Calculated properties

| Crystal | Symmetry | Theory | Calculated electronic band gap [eV] |
|---|---|---|---|
| ordered Na₀.₂Li₀.₈I | Cmc2₁ | r2SCAN+rVV10 | 4.6 |